Within DFT (PBEsol), the (100) facet of IrSbTe (space group Pca2₁) (9.6-Å-thick slab) is found to have an electron affinity of 4.71 eV.
A two-dimensional (2D) nanosheet of GaInSeTe (space group P3m1) (number of layers: 4) was studied in PBE+D3(BJ) (remark: doubtful), where its electron affinity equals 4.29 eV.
Within DFT (PBE), the (100) facet of Cd₃STe₂ (space group I4̄m2) (9.1-Å-thick slab) is found to have an electron affinity of 4.20 eV.
A two-dimensional (2D) nanosheet of Sb₂Se₃ (space group Pnma) (number of layers: 4) was studied in HSE06@PBE, where its electron affinity equals 4.06 eV. In the lab, Sb2Se3 (Pnma) shows an electron affinity of 4.15 eV.
Within DFT (PBE), the (112̄0) facet of HfSrCO (space group R3m) (3.4-Å-thick slab) is found to have an electron affinity of 2.26 eV.
Within HSE06@PBE, the (010) facet of AlGa₂N₃ (space group Imm2) (9.5-Å-thick slab) is found to have an electron affinity of 3.57 eV.
Within DFT (PBE), the (100) facet of Zr₄CAs₄ (space group I4/mmm) (9.3-Å-thick slab) is found to have an electron affinity of 4.22 eV.
Within PBE+D3(BJ), the (001) facet of ordered Sn₀.₅Si₀.₅O₂ (space group P4̄2₁m) (11.9-Å-thick slab) is found to have an electron affinity of 5.21 eV.